Simulation summary

[r²SCAN+rVV10] pristine Cu(111), bis(tert-butylimido)bis(dimethylamido)molybdenum adsorbed, 1.48 nm² supercell: shortest nitrogen–copper distance, from the molecule to the surface = 2.09 Å, shortest molybdenum–copper distance, from the molecule to the surface = 2.87 Å, maximum Mo-N bond strain in the molecule on adsorption = 5 %, sum of the Bader net atomic charges over the adsorbed molecule = -0.11 e